Computed values

| crystal | symmetry | system | theory | result | measured |
|---|---|---|---|---|---|
| CaCdHf2O6 | Pmc21 | - | HSE | computed band gap 4.8 eV | - |
| PtRuTe4(100) slab | P2_1/c | - | r2SCAN+rVV10 | surface energy 0.6 J/m² | - |
| Sr3Mg3Al8 | Immm | - | r²SCAN | density 2.78 g/cm³; energy above competing phases 12 meV/atom; cohesive energy 3.02 eV/atom; states at Fermi level 0.27 per eV per atom | - |
| Y3ScO6 | R3 | - | r²SCAN | shear modulus 70 GPa; Young's modulus 183 GPa | - |
| double perovskite Ca2GaTaO6(111) slab | - | - | r²SCAN | surface energy 1.5 J/m² | - |
| SrPbHfGeO6 | F-43m | - | G0W0@r2SCAN (with r2SCAN's spin-orbit coupling added) | computed least direct gap by G0W0 with spin-orbit coupling 4.95 eV; computed excess of the least direct gap over the band gap by G0W0 with spin-orbit coupling 0.03 eV | - |
| Ba2O(001) slab | P4/nmm | - | r2SCAN+rVV10 | surface energy 0.2 J/m² | - |
| B-Nb2O5 | C2/c | - | r²SCAN | density 5.22 g/cm³; energy above competing phases -75 meV/atom; cohesive energy 6.73 eV/atom | density 5.29 g/cm³ (B, X-ray); Nb2O5 (phase not stated): cohesive energy 6.85 eV per atom (atomization enthalpy at 298 K, from measured heats, thermochemical cycle) |
| Fe11Ti(PO4)8 | P1 | - | r2SCAN+U | largest atomic moment 3.49 μB; magnetisation 0.04 T; lead of parallel spins over the best other order -14 meV per magnetic atom | - |
| Hf3V2Si3(10-11) slab | P6_3/mcm | - | r²SCAN | surface energy 2.4 J/m² | - |
| KNiMnSbO6 | P6_322 | - | r2SCAN+U, with faces that a learned potential relaxed and DFT didn't | formation energy of a 5 nm particle, from slabs that a learned potential relaxed and DFT didn't -1.646 eV per atom | - |
| TaMnRu2(100) slab | Fm-3m | - | r²SCAN | surface energy 2.9 J/m² | - |
| Cs8Sn7PoI8O48 | P3 | - | r2SCANh | computed band gap 3.2 eV | - |
| Na8SrZnW2N8(010) slab | P1 | - | r²SCAN | surface energy 0.4 J/m² | - |
| Lu2Tc3Ge | P6_3/mmc | - | r²SCAN | formation energy -0.4 eV per atom | - |
| ZrTl | Cmcm | (010) surface | r²SCAN | work function 4.6 eV | - |